Calculated properties

crystal & case & functional & remark & result \\
\hline
Al(N(CH3)2)(acac) adsorbed on Al-terminated RuAl(100) & acac: acetylacetonate & rev-vdW-DF2 & - & shortest bond from adsorbate Al to surface Al 2.50 Å; shortest interfacial Al–Ru bond, adsorbate Al to surface Ru 2.56 Å; shortest interfacial C–Al bond, adsorbate C to surface Al 2.22 Å; shortest interfacial O–Al bond, adsorbate O to surface Al 1.88 Å; shortest interfacial N–Al bond, adsorbate N to surface Al 2.14 Å; maximum C–C bond distance in the adsorbate 1.52 Å \\
AlH(CH3)2/θ-CuAl2(001) (Al termination, CH3 precoverage 6.8 nm⁻²) & supercell area of 1.46 nm² & rev-vdW-DF2 & the surface itself rearranges; the layer rearranges into a higher form than its reference, and a lower one may exist & shortest bond from adsorbate Al to surface Al 2.65 Å; shortest interfacial C–Al bond, adsorbate C to surface Al 2.33 Å; shortest interfacial H–Al bond, adsorbate H to surface Al 1.74 Å; maximum Al–C bond distance in the adsorbate 2.06 Å; r(Al–H) within the adsorbate 1.71 Å \\
AlH(CH3)* on Al/Sc-terminated Al3Sc(111) precovered with 16.4 Al*/nm² & supercell area of 1.16 nm² & rev-vdW-DF2 & the surface itself rearranges; an adsorbed state may be short-lived & shortest bond from adsorbate Al to surface Al 2.54 Å; shortest interfacial H–Al bond, adsorbate H to surface Al 1.71 Å; r(Al–C) within the adsorbate 1.97 Å; r(C–H) within the adsorbate 1.10 Å; r(Al–H) within the adsorbate 1.81 Å \\
AlH(CH3) adspecies on the Al termination of Al3Ti(110) & - & rev-vdW-DF2 & - & shortest bond from adsorbate Al to surface Al 2.66 Å; shortest interfacial Al–Ti bond, adsorbate Al to surface Ti 2.67 Å; shortest interfacial H–Al bond, adsorbate H to surface Al 1.73 Å; r(Al–C) within the adsorbate 1.97 Å; r(C–H) within the adsorbate 1.10 Å; r(Al–H) within the adsorbate 1.84 Å \\